Simulation summary

When the etch step (*Ge)SiHCl2 + H(g) → *Ge• + SiH2Cl2(g) (H• breaking the last Si-Ge back bond, from the Si side) on H-terminated Ge(111) with one H per top-layer Ge atom (1.25 nm^2 surface supercell) is calculated with r²SCAN+rVV10 (remark: not checked against measurements; its electronic state is in doubt), the reaction energy (from the separated reactants to the separated products) is -1.04 eV, the reaction energy (from the separated reactants to the adsorbed products, before desorption) is -1.28 eV and the desorption energy of the gaseous product is 0.23 eV. When the HCOOH* → HCOO* + H* step on an Ru(10-15) slab with 2.4 Me-amd per nm² already adsorbed (1.69 nm² cell, Me-amd: N,N'-dimethylacetamidinate) is calculated with r²SCAN+rVV10//rev-vdW-DF2 (remark: not checked against measurements), the reaction energy (each species adsorbed separately) is -1.36 eV. We ran r²SCAN+rVV10//rev-vdW-DF2 on the bond-breaking step CH2NCCH* → CHCN* + CH2* on η2-CuAl(001) (b < c < a) terminated in Al/Cu (remark: not checked against measurements) and found that its reaction energy (each species adsorbed separately) is -0.36 eV. When the reaction Se-Se + HF → Se-F + H-Se of one molecule with one Se-Se bond in a-As2Se3 (minimum over the sampled bonds of this type) is calculated with r²SCAN on r²SCAN+rVV10 geometries (remark: the same calculation in r2SCAN+rVV10 missed its lab check on reaction energies; a learned potential made the glass; the attacked bond doesn't fully break), the reaction energy (from the free gas and the empty glass, negative if favourable) is 1.19 eV. When the etch step (*N)3Si(OH) + H2O(g) → (*N)2Si(OH)2 + *NH (H2O breaking the Si-N back bond) on NH2/NH-terminated a-Si3N4 (4.3 NH2 nm⁻², 4.3 NH nm⁻²) (site: Si, initial bonds: O 1.65 Å, N 1.73 Å, N 1.78 Å, N 1.79 Å, bond broken: 1.79 Å, cell area: 1.16 nm²) is calculated with HSE06-D3(BJ)//r²SCAN+rVV10 (remark: not checked against measurements; its edge-sharing tetrahedra may be unusually reactive; one patch of a glass that a learned potential made; one site of one small amorphous model; the surface is metastable, as it has a lower form), the reaction energy (from the separated reactants to the product) is -1.61 eV. We ran rev-vdW-DF2 on r²SCAN+rVV10 geometries on the reaction Si-O + NH3 → Si-NH2 + H-O of one molecule with one Si-O bond in reduced-density amorphous SiO2 (one site chosen for a low-lying TS, d(Si–O) = 1.63 Å, ∠Si–O–Si = 125°, 4 O on the attacked Si, 2 Si on the leaving O) (remark: the same calculation in r2SCAN+rVV10 missed its lab check on reaction energies; the glass is a bond-switching model) and found that its reaction energy (from the free gas and the empty glass, negative if favourable) is 0.19 eV. We ran r²SCAN+rVV10//rev-vdW-DF2 on the reaction Al(CH3CH(CH2)CH3)2(acac)* → Al(CH3CH(CH2)CH3)2* + acac* on Al/Cu-terminated θ-CuAl2(101) (acac: acetylacetonate) (remark: this method puts whole depositions too far uphill) and found that its reaction energy (each species adsorbed separately) is 0.02 eV. We ran rev-vdW-DF2//r²SCAN+rVV10 on the ligand transfer F* + HBr → Br* + HF, which hands Br to a top Zr atom (originally bonded to 5 F and 3 O) on fluorinated monoclinic ZrO2(-111), with 18.0 F per nm² (1.33 nm² cell) (remark: not checked against measurements; the ligand ends on another atom; the starting site has a lower form; the surface is metastable, as it has a lower form) and found that its reaction energy (from the most strongly bound state found to the separated products) is 0.65 eV. When the ligand transfer F* + SiBr4 → Br* + SiFBr3, which hands Br to a top Hf atom (originally bonded to 5 F and 3 O) on fluorinated m-HfO2(-111) with 18.3 F/nm² (1.31 nm^2 surface supercell) is calculated with HSE06-D3(BJ)//r²SCAN+rVV10 (remark: not checked against measurements; the product has a lower form; the starting site has a lower form; the surface is metastable, as it has a lower form), the reaction energy (from the separated reactants to the separated products) is 1.00 eV and the desorption energy of the gaseous product is 1.08 eV. When NH* dissociation to H* and N* on the Ir(100) surface is calculated with r²SCAN+rVV10//rev-vdW-DF2 (remark: not checked against measurements), the reaction energy (each species adsorbed separately) is 0.26 eV. When the reaction SiH3CH3* → SiH2CH3* + H* on Si-terminated CoSi2(111) precovered with 16.1 Si per nm² (1.12 nm² cell) is calculated with optB88-vdW//rev-vdW-DF2 (remark: not checked against measurements), the reaction energy (each species adsorbed separately) is -0.91 eV. We ran r²SCAN+rVV10//rev-vdW-DF2 on the reaction CoCl2* → CoCl* + Cl* on Co/Si-terminated CoSi(100) precovered with 20.5 Co per nm² (1.17 nm² cell) (remark: this method puts whole depositions too far uphill; the energy of spin polarization is rev-vdW-DF2's; it may split as it lands; the slab's lower magnetic state isn't used; may be off by tenths of an eV, from the treatment of spin) and found that its reaction energy (each species adsorbed separately) is 0.09 eV. We ran PBE0-D3(BJ) on r²SCAN+rVV10 geometries on the reaction Ge-O + CH3OH → Ge-OCH3 + H-O of one molecule with one Ge-O bond in a-GeO2 (minimum over the sampled bonds of this type) (remark: the same calculation in r2SCAN+rVV10 missed its lab check on reaction energies; a learned potential made the glass; the attacked bond doesn't fully break) and found that its reaction energy (from the free gas and the empty glass, negative if favourable) is -0.62 eV. We ran RPBE//rev-vdW-DF2 on the reaction AlClI* → AlI* + Cl* on Al-terminated D023-ZrAl3(110) (remark: this method puts whole depositions too far uphill) and found that its reaction energy (each species adsorbed separately) is 0.06 eV. We ran RPBE//rev-vdW-DF2 on *CH3CHCH2 → *CH3CCH2 + *H on Ni2Al3(10-11) (Al-terminated) (remark: not checked against measurements) and found that its reaction energy (each species adsorbed separately) is 0.64 eV. We ran rev-vdW-DF2 on the elementary step Al(acac)(CH3)* → Al(acac)* + CH3* on a Rh(100) slab (acac: acetylacetonate) (remark: this method puts whole depositions too far uphill) and found that its reaction energy (each species adsorbed separately) is 0.27 eV. When the elementary step RuCl(CO)2* → RuCl(CO)* + CO* on RuAl(110) with mixed Al/Ru termination is calculated with optB88-vdW//rev-vdW-DF2 (remark: this method puts whole depositions too far uphill), the reaction energy (each species adsorbed separately) is -0.18 eV. We ran rev-vdW-DF2//r²SCAN+rVV10 on the ligand transfer O* + SF4 → O-SF3* + F*, which hands F to a top Cu atom (originally bonded to 3 O) on bare CuO(111) (1.39 nm² cell) (remark: not checked against measurements; its electronic state is in doubt; r2SCAN+rVV10 distorts this crystal's cell) and found that its reaction energy (from the separated reactants to the product) is -0.71 eV. We ran r²SCAN+rVV10 on the reaction Se (adatom) + Si (top layer) → Se (top layer) + Si (adatom) (an adatom's exchange into the top layer) on clean Si0.5Ge0.5(001)-2×1, strained to the lattice of Si (−2.0%) (2.36 nm² cell) (remark: not checked against measurements; one random arrangement of the alloy) and found that its reaction energy is 0.41 eV. We ran optB88-vdW//rev-vdW-DF2 on the reaction SiH2Cl2* → SiH2Cl* + Cl* on Si-terminated NbSi2(10-12) precovered with 9.1 Cl per nm² (1.53 nm² cell) (remark: not checked against measurements; the surface itself rearranges; the layer rearranges into a lower form than its reference; an adsorbed state may be short-lived; it may split as it lands; the layer rearranges into a higher form than its reference, and a lower one may exist; the layer has a lower arrangement that the search missed; the search may have missed a lower arrangement of the layer; may include a further rebuilding of the surface) and found that its reaction energy (each species adsorbed separately) is 0.06 eV. We ran RPBE//r²SCAN+rVV10 on the etch step (*C)2(*CH)CH + F2(g) → (*C)(*CH)CHF + *CF (F2 breaking the C-C back bond) on 2×1 dimer-reconstructed diamond(100) surface, one H per dimer atom (1.01 nm^2 surface supercell) (remark: not checked against measurements; other bonds change too) and found that its reaction energy (from the separated reactants to the product) is 1.63 eV. We ran r²SCAN+rVV10//rev-vdW-DF2 on the reaction TiF4* + SiH3* → TiF3* + SiH3F* on Si/Ti-terminated Ti5Si3(0001) (remark: this method puts whole depositions too far uphill; run without spin, with rev-vdW-DF2's change with spin added; the program warned about an electronic state) and found that its reaction energy (each species adsorbed separately) is -0.23 eV. We ran HSE06-D3(BJ)//r²SCAN+rVV10 on the etch step (*Ge)(*Si)(*SiF)GeF + H(g) → (*Ge)(*Si)GeHF + *SiF• (H• breaking the Ge-Si dimer bond, from the Ge side) on Si0.5Ge0.5(100)-2×1 with one F saturating the dangling bond of each dimer atom (at a site with one Ge that starts bonded to F at 1.75, Si at 2.40, Si at 2.47 and Ge at 2.44 Å, whose 2.47 Å bond breaks, 1.22 nm² cell) (remark: not checked against measurements; one random arrangement of the alloy) and found that its reaction energy (from the separated reactants to the product, at the best site found) is -1.37 eV. When cyclo[CH(SiCl2)CHCHCHCH]* decomposition to (Cp)* and SiCl2* over Si-terminated HfSi(210) (indexed with b < c < a) is calculated with rev-vdW-DF2 (remark: not checked against measurements), the reaction energy (each species adsorbed separately) is -0.42 eV. We ran optB88-vdW//rev-vdW-DF2 on the reaction Ti(NH2)Cp2* + H* → Ti(NH2)(Cp)* + CpH* on N/Ti-terminated TiN(100) (remark: this method puts whole depositions too far uphill) and found that its reaction energy (each species adsorbed separately) is 0.30 eV. When the reaction SiI* + H* → HI* + Si* on Mo/Si-terminated tetragonal MoSi2(110) is calculated with optB88-vdW//rev-vdW-DF2 (remark: not checked against measurements), the reaction energy (each species adsorbed separately) is 0.84 eV. We ran RPBE//rev-vdW-DF2 on *SiBr3I → *SiBr2I + *Br on Mo5Si3(110) (Si-terminated) (remark: not checked against measurements) and found that its reaction energy (each species adsorbed separately) is -1.01 eV. We ran optB88-vdW//rev-vdW-DF2 on the reaction Ta((CH3)3CN)(N(CH3)2)3* → Ta(N(CH3)2)3* + (CH3)3CN* on N-terminated ε-TaN(10-11) (remark: this method puts whole depositions too far uphill) and found that its reaction energy (each species adsorbed separately) is -1.42 eV. When the reaction W-O + HF → W-F + H-O of one molecule with one W-O bond in a-WO3 (at one 1.71 Å bond picked for a low transition state, with the attacked W bonded to 5 O, and the leaving O to 1 W) is calculated with rev-vdW-DF2 on r²SCAN+rVV10 geometries (remark: the same calculation in r2SCAN+rVV10 missed its lab check on reaction energies; a learned potential made the glass; other bonds change too; its cells are open ones, with large voids; the search is unsure in glasses with a metal; the attacked bond doesn't fully break), the reaction energy (from the free gas and the empty glass, negative if favourable) is -1.23 eV. When the reaction Hf(N(CH3)2)3(NH3)(Cp)* → Hf(N(CH3)2)3(NH2)(Cp)* + H* on Hf/N-terminated HfN(100) is calculated with r²SCAN+rVV10//rev-vdW-DF2 (remark: this method puts whole depositions too far uphill), the reaction energy (each species adsorbed separately) is -1.99 eV. When the etch step *TaBr4 + *Br → TaBr5(g) (the Ta is an adatom, and takes Br from the terrace) on Ta(110) at a terrace loading of 0.8 Br/nm² (1.23 nm^2 surface supercell) is calculated with RPBE//r²SCAN+rVV10 (remark: not checked against measurements; its electronic state is in doubt), the reaction energy (to the adsorbed product in its lowest form found) is 0.50 eV and the desorption energy of the gaseous product (from its lowest adsorbed form found) is 3.46 eV. When the surface reaction Al(CH3)3Cl_ads → Al(CH3)2Cl_ads + CH3_ads over Mo(321) is calculated with RPBE//rev-vdW-DF2 (remark: this method puts whole depositions too far uphill), the reaction energy (each species adsorbed separately) is -1.39 eV.